Simulation summary

Calculations on a Cl atom occupying a S lattice site (next to 3 Sn) in WSn3S4Se4 (space group R3m) (on 1 of 8 sublattice sites) with PBEsol yield a substitutional energy of -1.3 eV. Calculations on a La atom occupying a Sr lattice site in SrTaNO2 (space group I4cm) (on 1 of 8 sublattice sites) with HSE06 (remark: doubtful: it includes the strain energy of another functional's geometry) yield a substitutional energy of -0.3 eV.